| crystal | space group | case | theory | remark | result |
|---|---|---|---|---|---|
| IrCo4Ag3 | P3m1 | (11-20) surface, 4.0 Å film | DFT (PBEsol) | doubtful | spin polarisation in the vicinity of the Fermi level -43.43 % |
| vanadium selenide (VSe₅) | #63 | - | HSE06+D3(BJ) | - | spin polarisation in the vicinity of the Fermi level 34.34 %; maximum atom-resolved spin moment 1.386 μ_B |
| BaMnIrAs2 | I-4m2 | (100) surface, 7.9 Å film | HSE06 hybrid DFT | not the ground state; doubtful | spin polarisation in the vicinity of the Fermi level 10.70 % |
| (110)-oriented intermetallic Mg₄MnPd₅ surface | #123 | 8.5 Å film | r2SCAN+rVV10 | not the ground state | spin polarisation in the vicinity of the Fermi level -9.90 %; maximum atom-resolved spin moment 4.414 μ_B |
| cobalt gallium germanide (CoGaGe) | #129 | (001) facet, 10.9 Å film | HSE06 hybrid DFT | doubtful | spin polarisation in the vicinity of the Fermi level 95.54 % |
| As1 Sn3 Te2 | - | film, in (110) orientation,, about 12 Å thick (on the ordered crystal's own axes), with Ti for the outermost Sn | r2SCAN meta-GGA | - | spin polarisation in the vicinity of the Fermi level 51.58 %; maximum atom-resolved spin moment 1.294 μ_B |
| intermetallic ScHfPd₆ | #123 | Pd-site Co (Co(Pd)) (next to 8 Pd and 4 Sc), 1 in 24 | r2SCAN+rVV10 | - | spin polarisation in the vicinity of the Fermi level -15.86 %; total spin moment per cell 1.941 μ_B; maximum atom-resolved spin moment 1.981 μ_B |
| Pd3Ni | - | (0001) film, about 9 Å thick, with Pt for the outermost Pd | DFT (PBEsol) | - | spin polarisation in the vicinity of the Fermi level -57.91 %; maximum atom-resolved spin moment 0.904 μ_B |
| TiTaMnIr | F-43m | (110) surface, 6.5 Å film | rMS-RPBEl | doubtful | spin polarisation in the vicinity of the Fermi level -44.40 %; maximum atom-resolved spin moment 2.120 μ_B |
| strontium palladium manganese germanide (SrPdMnGe₂) | #119 | neutral Mn-on-Pd antisite defect (Mn(Pd)), 25-atom cell | DFT-LDA | doubtful: the run may have ended in a false, metastable or unconverged electronic or spin state | spin polarisation in the vicinity of the Fermi level -5.44 %; total spin moment per cell 18.16 μ_B |
| RhNi3 | Pm-3m | (111) surface, 8.2 Å film | HSE06 hybrid DFT | - | spin polarisation in the vicinity of the Fermi level -24.71 %; maximum atom-resolved spin moment 1.197 μ_B |
| MgMnAu2 | Fm-3m | (110) surface, 9.0 Å film | HSE06 hybrid DFT | - | spin polarisation in the vicinity of the Fermi level -9.42 %; maximum atom-resolved spin moment 4.628 μ_B |
| (110)-oriented intermetallic TiPd₂Zn₃ surface | #99 | 9.0 Å film | HSE06 hybrid DFT | - | spin polarisation in the vicinity of the Fermi level 3.43 %; maximum atom-resolved spin moment 1.234 μ_B |
| Co2PtNi3 | Amm2 | (010) surface, 6.4 Å film | DFT (PBEsol) | - | spin polarisation in the vicinity of the Fermi level -76.35 %; maximum atom-resolved spin moment 2.018 μ_B |
| (112̄0)-oriented intermetallic Rh₃Co₄ surface | #166 | 6.5 Å film | GAM | doubtful | spin polarisation in the vicinity of the Fermi level -64.78 % |
| Nb1 S2 Se2 Sn1 | #164 | Sn-site vanadium, 1 in 4 | r2SCAN+rVV10 | doubtful | spin polarisation in the vicinity of the Fermi level 35.89 %; total spin moment per cell 3.667 μ_B |
| lithium iron chloride (Li₆FeCl₈) | #225 | Cl-site Br (Br(Cl)) (6-fold site), 6.25% Br | SCAN+rVV10 | - | spin polarisation in the vicinity of the Fermi level -100 %; total spin moment per cell 7.999 μ_B; maximum atom-resolved spin moment 3.598 μ_B |
| Heusler MnCo2Si | Fm-3m | Ta substituting for Co, 1 in 16 | r2SCAN meta-GGA | doubtful: the average over energy may be far from the value at the Fermi level itself, and can even change the other way | spin polarisation in the vicinity of the Fermi level 27.42 % |
| intermetallic LaY₂Fe₄Ni₅ | #5 | - | DFT (PBEsol) | - | spin polarisation in the vicinity of the Fermi level -46.29 %; maximum atom-resolved spin moment 2.195 μ_B; alloy formation enthalpy from the R3̄m parent compounds LaY₂Ni₉ and LaY₂Fe₉ 31.59 meV per atom |
| fcc Cu | - | Cr at a substitutional site (Cr(Cu)), 1 in 27 | DFT-LDA | doubtful | spin polarisation in the vicinity of the Fermi level -0.03 % |
| antiperovskite Mn₄N | #221 | Mn-site Ag (Ag(Mn)) (12-fold site), 1 in 32 | DFT (PBEsol) | doubtful: the result may have an error that comes from the set-up or the analysis | spin polarisation in the vicinity of the Fermi level -27.88 %; total spin moment per cell 2.296 μ_B |
| intermetallic ScHfRuCo | #216 | Co-site Rh (Rh(Co)), 1 in 8 | r2SCAN meta-GGA | - | spin polarisation in the vicinity of the Fermi level 21.74 %; maximum atom-resolved spin moment 1.114 μ_B |
| terbium nickel phosphide (TbNi₂P₂) | #139 | (100) facet, 7.7 Å film | HSE06 hybrid DFT | - | spin polarisation in the vicinity of the Fermi level -11.23 %; maximum atom-resolved spin moment 6.076 μ_B |
| nickel oxide (Ni₅O₈) | #166 | O-site S (S(O)) (3-fold site), 1 in 16 | DFT (PBEsol) | doubtful: the run may have ended in a false, metastable or unconverged electronic or spin state | spin polarisation in the vicinity of the Fermi level -3.10 % |
| intermetallic Sc₅Co₄Ga | #123 | - | HSE06 hybrid DFT | doubtful | spin polarisation in the vicinity of the Fermi level 1.32 % |
| RhNi5Cu6 | P2/m | Fe substituting for Ni (next to 8 Cu and 4 Ni), 1 in 10 | r2SCAN meta-GGA | - | spin polarisation in the vicinity of the Fermi level -52.97 %; total spin moment per cell 9.012 μ_B; maximum atom-resolved spin moment 3.273 μ_B |
| cobalt silicide (Co₃Si) | #194 | Si-site Pd (Pd(Si)), 1 in 6 | r2SCAN+rVV10 | - | spin polarisation in the vicinity of the Fermi level -61.83 %; maximum atom-resolved spin moment 1.690 μ_B |
| post-perovskite CaIrO₃ | - | Ir-site Fe (Fe(Ir)), 1 in 6 | HSE06 hybrid DFT | - | spin polarisation in the vicinity of the Fermi level 32.56 %; total spin moment per cell 3 μ_B; maximum atom-resolved spin moment 4.097 μ_B |
| intermetallic Mg₂MnAu₉ | #123 | - | HISS | - | spin polarisation in the vicinity of the Fermi level -6.93 %; maximum atom-resolved spin moment 4.686 μ_B |
| CeCr2CSi2 | P4/mmm | neutral C interstitial, 24-atom cell | DFT (PBEsol) | - | spin polarisation in the vicinity of the Fermi level 2.36 %; total spin moment per cell 1.083 μ_B; maximum atom-resolved spin moment 0.243 μ_B |
| intermetallic RhCo₅Al₆ | #123 | Al-site Sn (Sn(Al)) (site 1 of 3), 1 in 24 | r2SCAN meta-GGA | doubtful | spin polarisation in the vicinity of the Fermi level 12.33 %; total spin moment per cell 1.097 μ_B; maximum atom-resolved spin moment 0.707 μ_B |
| hafnium cobalt nitride (Hf₂CoN₂) | #139 | (001) facet, 5.8 Å film | DFT-LDA | doubtful | spin polarisation in the vicinity of the Fermi level -1.72 % |